DFT results

1. Ca₄(CN₂)N₂ [Pnma]: r2SCAN density ρ 2.70 g/cm³, energy above the convex hull of competing phases -11 meV/atom, cohesive energy 4.91 eV per atom
2. CsPdAs [Immm]: r2SCAN density ρ 5.72 g/cm³, energy above the convex hull of competing phases 185 meV/atom, cohesive energy 2.93 eV per atom, electronic DOS g(E_F) 0.38 per eV per atom
3. Zr₂InN [R-3m]: r2SCAN density ρ 7.39 g/cm³, energy above the convex hull of competing phases 37 meV/atom, cohesive energy 5.83 eV per atom, electronic DOS g(E_F) 0.42 per eV per atom; vs experimental value: Zr2InN (hexagonal, P63/mmc): density 7.53 g/cm³ (X-ray density)
4. Rb₂Pb₂Te₃ [Pnma]: r2SCAN+rVV10 density ρ 5.72 g/cm³, energy above the convex hull of competing phases 25 meV/atom, cohesive energy 2.96 eV per atom
5. In₂WO₆ [P2₁2₁2₁]: r2SCAN density ρ 7.65 g/cm³, energy above the convex hull of competing phases 8 meV/atom, cohesive energy 5.36 eV per atom
6. ScPt2Sn [Fm-3m]: r2SCAN density ρ 12.98 g/cm³, energy above the convex hull of competing phases 97 meV/atom, cohesive energy 5.59 eV per atom, electronic DOS g(E_F) 0.47 per eV per atom
7. Ca8Mn8HfSi7O32 [Cm]: HSE06 density ρ 3.75 g/cm³, energy above the convex hull of competing phases 30 meV/atom
8. In₂Ga₄O₉ [C2/m]: PBEsol density ρ 6.16 g/cm³, energy above the convex hull of competing phases 14 meV/atom
9. RuRh₄ [I4/m]: r2SCAN density ρ 12.46 g/cm³, energy above the convex hull of competing phases 19 meV/atom, cohesive energy 5.60 eV per atom, electronic DOS g(E_F) 1.22 per eV per atom
10. LaIr2Ga2 [P4/nmm]: r2SCAN density ρ 11.63 g/cm³, energy above the convex hull of competing phases -24 meV/atom, cohesive energy 5.59 eV per atom, electronic DOS g(E_F) 0.41 per eV per atom
11. BiTa2O6F [Imma]: r2SCAN+rVV10 density ρ 8.02 g/cm³, energy above the convex hull of competing phases 85 meV/atom, cohesive energy 6.41 eV per atom
12. As₈Te₃ [R-3m]: r2SCAN+D4 density ρ 6.03 g/cm³, energy above the convex hull of competing phases 48 meV/atom, electronic DOS g(E_F) 0.08 per eV per atom
13. Ba₂YFeO₅ [P2₁/c]: r2SCAN density ρ 5.54 g/cm³, energy above the convex hull of competing phases -4 meV/atom, cohesive energy 5.90 eV per atom
14. Nb₅Se₂ [I4/mmm]: r2SCAN+rVV10 density ρ 7.83 g/cm³, energy above the convex hull of competing phases 14 meV/atom, cohesive energy 6.14 eV per atom, electronic DOS g(E_F) 0.62 per eV per atom
15. Ba₃La₂Ti₂Nb₂O₁₅ [P-3m1]: r2SCAN density ρ 6.24 g/cm³, energy above the convex hull of competing phases 28 meV/atom, cohesive energy 6.66 eV per atom
16. MgCuAs [Pnma]: PBEsol density ρ 5.60 g/cm³, energy above the convex hull of competing phases -33 meV/atom, electronic DOS g(E_F) 0.02 per eV per atom
17. B2 ScSb: r2SCAN density ρ 5.84 g/cm³, energy above the convex hull of competing phases 452 meV/atom, cohesive energy 3.95 eV per atom, electronic DOS g(E_F) 0.78 per eV per atom; vs experimental value: ScSb (Fm-3m): cohesive energy 774 kJ/mol, or 4.01 eV per atom (heats of formation)
18. MgZnSi₂P₄ [I-4]: r2SCAN density ρ 2.82 g/cm³, energy above the convex hull of competing phases 16 meV/atom, cohesive energy 3.71 eV per atom
19. Th₂Co₂In [P4/mbm]: r2SCAN+rVV10 density ρ 11.30 g/cm³, energy above the convex hull of competing phases 36 meV/atom, cohesive energy 5.32 eV per atom, electronic DOS g(E_F) 0.76 per eV per atom
20. Hf₂MnAl₃ [R-3m]: r2SCAN density ρ 8.06 g/cm³, energy above the convex hull of competing phases 8 meV/atom, cohesive energy 4.94 eV per atom, electronic DOS g(E_F) 0.67 per eV per atom
21. beta-Ga₂Se₃: r2SCAN density ρ 4.96 g/cm³, energy above the convex hull of competing phases -21 meV/atom, cohesive energy 3.35 eV per atom; vs experimental value: Ga2Se3 (phase not stated): cohesive energy 3.37 eV per atom (heats of formation)
22. Ti₂MnFe₃ [P6₃/mmc]: r2SCAN density ρ 6.51 g/cm³, energy above the convex hull of competing phases 11 meV/atom, cohesive energy 4.61 eV per atom, electronic DOS g(E_F) 0.47 per eV per atom
23. Mn₄Fe₃In₂ [P-1]: r2SCAN density ρ 7.45 g/cm³, energy above the convex hull of competing phases 117 meV/atom, cohesive energy 3.43 eV per atom, electronic DOS g(E_F) 0.51 per eV per atom
24. VMo₁₂Si₂₃ [P1]: r2SCAN density ρ 6.36 g/cm³, energy above the convex hull of competing phases 68 meV/atom, cohesive energy 5.40 eV per atom, electronic DOS g(E_F) 0.11 per eV per atom
25. Hf₄NiRh [F-43m]: r2SCAN density ρ 13.04 g/cm³, energy above the convex hull of competing phases -2 meV/atom, cohesive energy 6.41 eV per atom, electronic DOS g(E_F) 0.99 per eV per atom
26. PbSe3 [P21/m]: r2SCAN+rVV10 density ρ 6.41 g/cm³, energy above the convex hull of competing phases 101 meV/atom, cohesive energy 3.04 eV per atom
27. AgCrP₂Se₆ [C2]: r2SCAN+rVV10 density ρ 4.96 g/cm³, energy above the convex hull of competing phases -42 meV/atom, cohesive energy 3.38 eV per atom
28. BaCaAg₃ [Cmcm]: PBEsol density ρ 6.10 g/cm³, energy above the convex hull of competing phases 17 meV/atom, electronic DOS g(E_F) 0.52 per eV per atom
29. Sr₂Pd₃ [P6₃/mmc]: r2SCAN density ρ 6.99 g/cm³, energy above the convex hull of competing phases 176 meV/atom, cohesive energy 3.65 eV per atom, electronic DOS g(E_F) 0.36 per eV per atom
30. Lu₃BiO₆ [R-3]: r2SCAN density ρ 9.34 g/cm³, energy above the convex hull of competing phases 108 meV/atom, cohesive energy 6.34 eV per atom
31. AgGa₂AsSe₂ [I-4m2]: r2SCAN+rVV10 density ρ 5.56 g/cm³, energy above the convex hull of competing phases 24 meV/atom, cohesive energy 3.40 eV per atom
32. Nb₅In₂ [C2/m]: r2SCAN density ρ 8.66 g/cm³, energy above the convex hull of competing phases 56 meV/atom, cohesive energy 5.31 eV per atom, electronic DOS g(E_F) 0.88 per eV per atom